Task: estimate the r2SCAN+U result for BaNi2SiO6 [P-6m2, No. 187].
Answer: ΔH_f -2.12 eV/atom

Task: estimate the r2SCAN result for potassium trifluoroargentate(II) [Pnma, No. 62].
Answer: ΔH_f -2.05 eV/atom

Q: What does r2SCAN give for Hf2Ge [I4/mcm, No. 140]?
A: The ΔH_f is -0.72 eV/atom.

Task: estimate the r2SCAN+U result for Cr4Ti5Si3O20 [P1, No. 1].
Answer: ΔH_f -2.90 eV/atom